Task: estimate the PBEsol result for antisite disorder in WSi2 (I4/mmm) (long-range order parameter 0.90, where 1 is ordered and 0 random).
Answer: shortest W–W distance 2.52 Å, closest W···Si contact 2.39 Å and shortest Si–Si distance 2.33 Å

Q: What does PBEsol give for randomly placed W atoms on Al sites in Al5W (P6322) (6.2 per 100 lattice sites, or 8% of the Al sites)?
A: The shortest W–W distance is 2.58 Å, the closest W···Al contact is 2.62 Å and the shortest Al–Al distance is 2.63 Å.